At the r2SCAN+rVV10 level, the reaction MoCl5 → MoCl4* + Cl* at a full inhibitor layer of (dimethylamino)trimethylsilane (bound by SiMe3(NMe2) + H* → SiC3H9* + C2H7N; 2.5 per nm²), less one molecule per cell, on non-crystalline HfO2 with 6.7 surface OH groups per square nanometer (supercell area of 1.19 nm²) (remark: one patch of a glass that a learned potential made) shows an atoms-in-molecules (AIM) charge of the reacting Hf atom at the transition state of 2.70 e, an atoms-in-molecules (AIM) charge of the reacting O atom at the transition state of -1.20 e, an atoms-in-molecules (AIM) charge of the reacting Mo atom at the transition state of 2.10 e and an atoms-in-molecules (AIM) charge of the reacting Cl atom at the transition state of -0.74 e. According to r2SCAN+rVV10, the reaction Hf(NMe2)4 → Hf(NMe2)3* + NMe2* (Hf(NMe2)4 = tetrakis(dimethylamido)hafnium) at a full inhibitor layer of 3-hexyne (bound by hexyne → C6H9* + ½ H2; 2.7 per nm²), less one molecule per cell, on bare Cu(111) slab (supercell area of 1.48 nm²) (remark: an unconfirmed saddle; the inhibitors move aside, over an unknown barrier) has an atoms-in-molecules (AIM) charge of the reacting Hf atom at the transition state of 2.26 e and an atoms-in-molecules (AIM) charge of the reacting N atom at the transition state of -1.14 e.